Within DFT (PBE), an As-on-O substitution (site 3 of 8) in SiO2 [P1, triclinic] (1 in every 16 substituted) is found to have a substitution energy of 6.21 eV. Zn substituting for Ga in Hf2GaSb3 [P-4m2] (1 in 4) was studied in PET-MAD-S 1.6 (machine-learned potential), where its substitution energy equals 0.29 eV. Within SevenNet-0 (machine-learned potential), Ga substituting for Fe in BaFe2Al9 [P6/mmm] (1 in 4) is found to have a substitution energy of 1.94 eV. A Ni-on-Cu substitution in AgCuAl6 intermetallic [Pmmm, orthorhombic] (1 in every 4 substituted) was studied in vdW-DF (remark: doubtful: it includes the strain energy of another functional's geometry), where its substitution energy equals -0.58 eV. Within DFT (PBE), Al substituting for Co in Co [Fm-3m] (1 in 27) is found to have a substitution energy of -0.88 eV. Within PW91, a La-on-Ba substitution in barium calcium tungsten oxide Ba2CaWO6 [I4/m, tetragonal] (1 in every 6 substituted) (remark: doubtful: it includes the strain energy of another functional's geometry) is found to have a substitution energy of 0.28 eV. A Cl-on-Te substitution (site 3 of 3) in ordered BiTe0.5Se0.5 [P3m1, trigonal] (1 in every 9 substituted) was studied in PBE+D3(BJ), where its substitution energy equals -0.42 eV. Within revPBE, a P-on-Te substitution (site 1 of 2) in SnGe2SeTe2 [Cm, monoclinic] (1 in every 8 substituted) (remark: doubtful: it includes the strain energy of another functional's geometry) is found to have a substitution energy of 0.89 eV.